Simulation summary

We ran r2SCAN+SOC on Cs2CaCd2S4 (space group C2/m, no. 12) (remark: doubtful: it includes the strain energy of another functional's geometry) and found that its heat of formation is -1.41 eV per atom.

When TiAu4 (space group I4/mmm, no. 139) is calculated with PBEsol, the heat of formation is -0.10 eV per atom.

When Li2InGaSe4 (space group I-4, no. 82) is calculated with r²SCAN, the heat of formation is -1.05 eV per atom.

We ran PBEsol+D3(BJ) on NaLiMgCl4 (space group P2/m, no. 10) (remark: doubtful: it includes the strain energy of another functional's geometry) and found that its heat of formation is -1.98 eV per atom.